We ran PW6B95-D3(BJ)//ωB97X-D3(BJ) on the reactant complex of the gas-phase ligand exchange Ru(C2H5)Cp(CO)2 + Al(CH3)3 → Ru(C2H5)(CH3)(CO)2 + Al(CH3)2Cp (in the singlet electronic state) (remark: not checked against measurements) and found that its enthalpy at 298 K with respect to the infinitely separated reactants is -36.7 kJ mol⁻¹.

We ran PBE0-D3(BJ)//ωB97X-D3(BJ) on the reactant complex of the gas-phase protolysis TaH2(CH3O)Cp2 + CH3OH → TaH(CH3O)2Cp2 + H2 (singlet) (remark: not checked against measurements) and found that its enthalpy at 298 K with respect to the infinitely separated reactants is -45.5 kJ mol⁻¹.

We ran r²SCAN-D4//ωB97X-D3(BJ) on an intermediate of the gas-phase silylation ZrF4 + SiHCl3 → Zr(SiCl3)F3 + HF (singlet, whose only reacting bonds are the old Zr-F and the new H-F) (remark: not checked against measurements) and found that its enthalpy at 298 K with respect to the infinitely separated reactants is 170.5 kJ mol⁻¹.

We ran PW6B95-D3(BJ)//ωB97X-D3(BJ) on the product complex (PC) for the ligand exchange WBr5(g) + Al(C2H5)3(g) → W(C2H5)Br4(g) + Al(C2H5)2Br(g) (doublet spin state) (remark: not checked against measurements; strong spin-orbit coupling is left out) and found that its enthalpy at 298 K with respect to the infinitely separated reactants is -172.1 kJ mol⁻¹.

When the reactant complex of the gas-phase protolysis Ta(CH3O)2Br3 + CH3OH → Ta(CH3O)3Br2 + HBr (singlet) is calculated with PW6B95-D3(BJ)//ωB97X-D3(BJ) (remark: not checked against measurements), the enthalpy at 298 K with respect to the infinitely separated reactants is -77.4 kJ mol⁻¹.

We ran r²SCAN-D4//ωB97X-D3(BJ) on the reactant complex of the gas-phase silylation Cu(dmap)2 + SiH2Cl2 → Cu(SiHCl2)(dmap) + Hdmap (doublet; Hdmap: 1-dimethylamino-2-propanol, dmap: 1-dimethylamino-2-propoxide) (remark: not checked against measurements) and found that its enthalpy at 298 K with respect to the infinitely separated reactants is -50.0 kJ mol⁻¹.

When the reactant complex of the gas-phase protolysis MoH2(EtCp)2 + CH3OH → MoH(CH3O)(EtCp)2 + H2 (singlet) is calculated with PW6B95-D3(BJ)//ωB97X-D3(BJ) (remark: not checked against measurements), the enthalpy at 298 K with respect to the infinitely separated reactants is -29.0 kJ mol⁻¹.

When an intermediate of the gas-phase oxidative addition NbCp(CO)3 + CH4 → NbH(CH3)Cp(CO)3 (singlet, with both the old and the new bonds, off the path) is calculated with ωB97M-V//ωB97X-D3(BJ) (remark: not checked against measurements), the enthalpy at 298 K with respect to the infinitely separated reactants is -34.5 kJ mol⁻¹.

When the pre-reaction complex for the gas-phase abstraction reaction TaCl5 + GeH3 → TaCl4 + GeH3Cl (doublet spin state) is calculated with PW6B95-D3(BJ)//ωB97X-D3(BJ) (remark: not checked against measurements; strong spin-orbit coupling is left out), the enthalpy at 298 K with respect to the infinitely separated reactants is -40.5 kJ mol⁻¹.

We ran ωB97M-V//ωB97X-D3(BJ) on the reactant complex of the gas-phase protolysis TaH(NH2)2Cp2 + NH3 → Ta(NH2)3Cp2 + H2 (in the singlet electronic state) (remark: not checked against measurements) and found that its enthalpy at 298 K with respect to the infinitely separated reactants is -14.6 kJ mol⁻¹.

We ran PW6B95-D3(BJ)//ωB97X-D3(BJ) on the reactant complex (RC) of the oxidative addition Mo(C6H6)(CO)2(g) + Si2H6(g) → Mo(C6H6)(SiH3)2(CO)2(g) (in the singlet electronic state) (remark: not checked against measurements) and found that its enthalpy at 298 K with respect to the infinitely separated reactants is -131.9 kJ mol⁻¹.

When an intermediate of the gas-phase ligand exchange HfF4 + In(CH3)3 → Hf(CH3)F3 + In(CH3)2F (singlet, with both the old and the new bonds) is calculated with ωB97M-V//ωB97X-D3(BJ) (remark: not checked against measurements), the enthalpy at 298 K with respect to the infinitely separated reactants is -48.0 kJ mol⁻¹.

We ran ωB97M-V//ωB97X-D3(BJ) on the product complex (PC) for the ligand exchange MoOF4(g) + Al(C2H5)3(g) → MoO(C2H5)F3(g) + Al(C2H5)2F(g) (in the singlet electronic state) (remark: not checked against measurements) and found that its enthalpy at 298 K with respect to the infinitely separated reactants is -213.6 kJ mol⁻¹.

We ran PW6B95-D3(BJ)//ωB97X-D3(BJ) on the product complex of the gas-phase protolysis Hf(N(CH3)2)4 + HCOOH → Hf(N(CH3)2)3(HCOO) + HN(CH3)2 (in the singlet electronic state) (remark: not checked against measurements) and found that its enthalpy at 298 K with respect to the infinitely separated reactants is -184.1 kJ mol⁻¹.

We ran PW6B95-D3(BJ)//ωB97X-D3(BJ) on the reactant complex of the gas-phase oxidative addition Ru(Me-amd)2(CO) + HI → RuH(Me-amd)2I(CO) (singlet; Me-amd: N,N'-dimethylacetamidinate) (remark: not checked against measurements) and found that its enthalpy at 298 K with respect to the infinitely separated reactants is -47.8 kJ mol⁻¹.

We ran ωB97M-V//ωB97X-D3(BJ) on the gas-phase adduct of SiHCl2OH with H2O preceding protonolysis to SiHCl(OH)2 and HCl (in the singlet electronic state) (remark: not checked against measurements) and found that its enthalpy at 298 K with respect to the infinitely separated reactants is -29.1 kJ mol⁻¹.

When an intermediate of the gas-phase reaction Ru(C2H5)Cp(CO)2 + Si(NH2)4 → Ru(C2H5)(NH2)(CO)2 + Si(NH2)3(cyclo[CHCHCHCHCH]) (singlet, with both the old and the new bonds; second reactant: a molecular model of an amino group; surface modeled: silicon nitride) is calculated with PBE0-D3(BJ)//ωB97X-D3(BJ) (remark: not checked against measurements), the enthalpy at 298 K with respect to the infinitely separated reactants is 77.3 kJ mol⁻¹.

We ran PW6B95-D3(BJ)//ωB97X-D3(BJ) on the product complex formed when Ti(CH3CH(CH3)O)4 is silylated by Si2H6 in the gas phase to Ti(CH3CH(CH3)O)3(SiH3) and SiH3OCH(CH3)2 (in the singlet electronic state) (remark: not checked against measurements) and found that its enthalpy at 298 K with respect to the infinitely separated reactants is 4.8 kJ mol⁻¹.

We ran r²SCAN-D4//ωB97X-D3(BJ) on the gas-phase adduct of SiF4 with HN(CH3)2 preceding protonolysis to SiF3N(CH3)2 and HF (in the singlet electronic state) (remark: not checked against measurements) and found that its enthalpy at 298 K with respect to the infinitely separated reactants is -57.4 kJ mol⁻¹.

When the product complex (PC) for the ligand exchange NiCl2(g) + In(CH3)3(g) → Ni(CH3)Cl(g) + In(CH3)2Cl(g) (triplet multiplicity) is calculated with PBE0-D3(BJ)//ωB97X-D3(BJ) (remark: not checked against measurements), the enthalpy at 298 K with respect to the infinitely separated reactants is -153.3 kJ mol⁻¹.

When the product complex of the gas-phase ligand exchange WO2Cl2 + In(CH3)3 → WO2(CH3)Cl + In(CH3)2Cl (singlet) is calculated with PW6B95-D3(BJ)//ωB97X-D3(BJ) (remark: not checked against measurements), the enthalpy at 298 K with respect to the infinitely separated reactants is -123.7 kJ mol⁻¹.

When the reactant complex of the gas-phase ligand exchange MoH2(EtCp)2 + AlH3 → MoH3(EtCp) + AlH2(EtCp) (in the singlet electronic state) is calculated with ωB97M-V//ωB97X-D3(BJ) (remark: not checked against measurements), the enthalpy at 298 K with respect to the infinitely separated reactants is -100.3 kJ mol⁻¹.

We ran PW6B95-D3(BJ)//ωB97X-D3(BJ) on the reactant complex of the gas-phase ligand exchange Ir(acac)(cod) + BCl3 → Ir(cod)Cl + BCl2OC(CH3)(CHC(CH3)(O)) (singlet; acac: acetylacetonate, cod: 1,5-cyclooctadiene) (remark: not checked against measurements) and found that its enthalpy at 298 K with respect to the infinitely separated reactants is -26.3 kJ mol⁻¹.

We ran r²SCAN-D4//ωB97X-D3(BJ) on the reactant complex of the gas-phase insertion TaH3Cp2 + GeH2 → TaH2(GeH3)Cp2 (in the singlet electronic state) (remark: not checked against measurements) and found that its enthalpy at 298 K with respect to the infinitely separated reactants is -104.7 kJ mol⁻¹.

We ran PW6B95-D3(BJ)//ωB97X-D3(BJ) on the gas-phase adduct of W(NH2)3F3 with NH3 preceding protonolysis to W(NH2)4F2 and HF (in the singlet electronic state) (remark: not checked against measurements) and found that its enthalpy at 298 K with respect to the infinitely separated reactants is -26.1 kJ mol⁻¹.

We ran ωB97M-V//ωB97X-D3(BJ) on the reactant-side complex (gas-phase addition, WOF4 + HCOOH → W(HCOO)(OH)F4) (in the singlet electronic state) (remark: not checked against measurements) and found that its enthalpy at 298 K with respect to the infinitely separated reactants is -56.9 kJ mol⁻¹.

When the gas-phase adduct of TiHF3 with H2 preceding protonolysis to TiH2F2 and HF (in the singlet electronic state) is calculated with r²SCAN-D4//ωB97X-D3(BJ) (remark: not checked against measurements), the enthalpy at 298 K with respect to the infinitely separated reactants is 1.9 kJ mol⁻¹.

We ran ωB97M-V//ωB97X-D3(BJ) on the reactant complex of the gas-phase ligand exchange Ru(CH3)2Cl2 + Al(CH3)3 → Ru(CH3)3Cl + Al(CH3)2Cl (triplet) (remark: not checked against measurements) and found that its enthalpy at 298 K with respect to the infinitely separated reactants is -77.2 kJ mol⁻¹.

When an intermediate of the gas-phase ligand exchange TaH3Cp2 + AlCl3 → TaH3CpCl + AlCpCl2 (singlet, with both the old and the new bonds) is calculated with r²SCAN-D4//ωB97X-D3(BJ) (remark: not checked against measurements), the enthalpy at 298 K with respect to the infinitely separated reactants is 54.8 kJ mol⁻¹.